SrAuZn$_{3}$ in No. 107, (100)-oriented surface, 6.4 Å slab | vdW-DF3-opt1 (remark: doubtful) | density of states N(E) averaged over approximately E$_{F}$ ± 0.2 eV 0.549 states/eV per atom
SrPdAs in P63/mmc | BLYP | density of states N(E) averaged over approximately E$_{F}$ ± 0.2 eV 0.704 states/eV per atom
CaPdGe in P21/c, (010) surface, 8.6 Å film | DFT-HSE06 | density of states N(E) averaged over approximately E$_{F}$ ± 0.2 eV 0.395 states/eV per atom
Ti$_{4}$Fe$_{5}$Ga in No. 123, (110)-oriented surface, 8.2 Å slab | DFT-r2SCAN (remark: doubtful) | density of states N(E) averaged over approximately E$_{F}$ ± 0.2 eV 0.698 states/eV per atom | near-E$_{F}$ spin polarization -32.08 % | largest local magnetic moment (spin contribution) 2.465 μB
RuPt$_{5}$ in No. 123 | r2SCAN+D3(BJ) | density of states N(E) averaged over approximately E$_{F}$ ± 0.2 eV 1.306 states/eV per atom
ordered Zr$_{0.8}$Ti$_{0.2}$N in No. 87, (110)-oriented surface, 20.1 Å slab | r2SCAN+SOC | density of states N(E) averaged over approximately E$_{F}$ ± 0.2 eV 0.413 states/eV per atom
CoNbGe2 in P4/nmm, (100) surface, 9.2 Å film | vdW-DF3-opt2 | density of states N(E) averaged over approximately E$_{F}$ ± 0.2 eV 0.633 states/eV per atom
Ti4MoBi in C2/m, (010) surface, 5.1 Å film | DFT-r2SCAN | density of states N(E) averaged over approximately E$_{F}$ ± 0.2 eV 1.073 states/eV per atom
SrMg$_{2}$Ag in No. 63, (001)-oriented surface, 16.9 Å slab | DFT-PBEsol | density of states N(E) averaged over approximately E$_{F}$ ± 0.2 eV 0.547 states/eV per atom
Ga$_{6}$Sn in No. 125, (101)-oriented surface, 7.1 Å slab | DFT-PBEsol | density of states N(E) averaged over approximately E$_{F}$ ± 0.2 eV 0.353 states/eV per atom
Sc$_{4}$Ru$_{3}$Ga in No. 166 | DFT-PBEsol | density of states N(E) averaged over approximately E$_{F}$ ± 0.2 eV 0.474 states/eV per atom | Hill shear modulus 52.28 GPa | E$_{Hill}$ 139.4 GPa | elastic stiffness constant C$_{11}$ 206.6 GPa | elastic stiffness constant C$_{12}$ 113.7 GPa | elastic stiffness constant C$_{13}$ 96.94 GPa
RhO$_{2}$ in No. 205, (110)-oriented surface, 3.4 Å slab | DFT-PBEsol | density of states N(E) averaged over approximately E$_{F}$ ± 0.2 eV 0.384 states/eV per atom
EuPtGe in No. 198, (001)-oriented surface, 12.9 Å slab | HISS | density of states N(E) averaged over approximately E$_{F}$ ± 0.2 eV 0.359 states/eV per atom | near-E$_{F}$ spin polarization 6.21 % | largest local magnetic moment (spin contribution) 6.981 μB
Fe$_{3}$Si in No. 194, (0001)-oriented surface, 8.1 Å slab | rVV10 | density of states N(E) averaged over approximately E$_{F}$ ± 0.2 eV 0.990 states/eV per atom | near-E$_{F}$ spin polarization -16.37 % | largest local magnetic moment (spin contribution) 2.151 μB | magneto-crystalline anisotropy energy per atom (positive values indicate an easy axis) 0.159 meV atom⁻¹ | magnetocrystalline anisotropy energy per unit film area (positive for an easy axis) 1.879 mJ/m² | atomic orbital magnetic moment (most magnetic element) 0.051 μB
AuIn, (001) thin film, approximately 13 Å thick | MVS (remark: doubtful) | density of states N(E) averaged over approximately E$_{F}$ ± 0.2 eV 0.361 states/eV per atom
Y$_{5}$AuCu$_{4}$ in No. 123 | DFT-PBEsol | density of states N(E) averaged over approximately E$_{F}$ ± 0.2 eV 0.607 states/eV per atom | Hill shear modulus 35.23 GPa | E$_{Hill}$ 92.23 GPa | elastic stiffness constant C$_{11}$ 121.9 GPa | elastic stiffness constant C$_{12}$ 58.01 GPa | elastic stiffness constant C$_{13}$ 60.98 GPa
Ag$_{3}$Te in No. 139, (100)-oriented surface, 8.5 Å slab | DFT-r2SCAN | density of states N(E) averaged over approximately E$_{F}$ ± 0.2 eV 0.075 states/eV per atom
Cu$_{2}$Al$_{3}$ in No. 164, (11-20)-oriented surface, 8.2 Å slab | HISS (remark: doubtful) | density of states N(E) averaged over approximately E$_{F}$ ± 0.2 eV 0.179 states/eV per atom
MoRu2Si in P4/mmm | DFT-r2SCAN | density of states N(E) averaged over approximately E$_{F}$ ± 0.2 eV 0.530 states/eV per atom | average Fermi velocity 5.647 10⁵ m/s
Hf3Mo2Pd in Cmmm, (010) surface, 20.6 Å film | DFT-HSE06 | density of states N(E) averaged over approximately E$_{F}$ ± 0.2 eV 0.722 states/eV per atom
Ti5Au2Al in I4/mmm, (100) surface, 10.0 Å film | DFT-PBEsol | density of states N(E) averaged over approximately E$_{F}$ ± 0.2 eV 1.265 states/eV per atom
Zr$_{2}$CuZn$_{6}$, (0001) thin film, ~11 Å thick, indexed on the ordered crystal's axes | WC | density of states N(E) averaged over approximately E$_{F}$ ± 0.2 eV 0.878 states/eV per atom
V3Ni2 in I4/mmm, (110) surface, 3.5 Å film | DFT-PBEsol | density of states N(E) averaged over approximately E$_{F}$ ± 0.2 eV 1.458 states/eV per atom
Ag$_{8}$Cu in No. 12, (001)-oriented surface, 10.7 Å slab | DFT-r2SCAN (remark: doubtful) | density of states N(E) averaged over approximately E$_{F}$ ± 0.2 eV 0.284 states/eV per atom
RhNiCuZn in No. 216, (110)-oriented surface, 6.1 Å slab | DFT-HSE06 | density of states N(E) averaged over approximately E$_{F}$ ± 0.2 eV 0.287 states/eV per atom | near-E$_{F}$ spin polarization -9.65 % | largest local magnetic moment (spin contribution) 0.986 μB
Ta$_{5}$Mo$_{4}$Ni in No. 123, (101)-oriented surface, 9.4 Å slab | r2SCAN+rVV10 | density of states N(E) averaged over approximately E$_{F}$ ± 0.2 eV 0.936 states/eV per atom
HfZr2Rh3, (001) film, about 15 Å thick (on the ordered crystal's own axes), with Co for the outermost Rh | DFT-PBEsol | density of states N(E) averaged over approximately E$_{F}$ ± 0.2 eV 0.601 states/eV per atom
BaSr$_{2}$Ga$_{2}$Si$_{2}$ in No. 71 | r2SCAN+SOC | density of states N(E) averaged over approximately E$_{F}$ ± 0.2 eV 0.294 states/eV per atom
ZrNbN in No. 129, (100)-oriented surface, 4.9 Å slab | DFT-PBEsol (remark: doubtful) | density of states N(E) averaged over approximately E$_{F}$ ± 0.2 eV 0.664 states/eV per atom
ScAu$_{3}$ in No. 59, (100)-oriented surface, 9.6 Å slab | DFT-r2SCAN | density of states N(E) averaged over approximately E$_{F}$ ± 0.2 eV 0.425 states/eV per atom
YNiGe3 in Cmmm, (100) surface, 4.0 Å film | HISS (remark: doubtful) | density of states N(E) averaged over approximately E$_{F}$ ± 0.2 eV 0.452 states/eV per atom
gamma-Ni, (111)-oriented surface, 10.0 Å slab | DFT (LDA) | density of states N(E) averaged over approximately E$_{F}$ ± 0.2 eV 1.797 states/eV per atom | near-E$_{F}$ spin polarization -80.25 % | largest local magnetic moment (spin contribution) 0.670 μB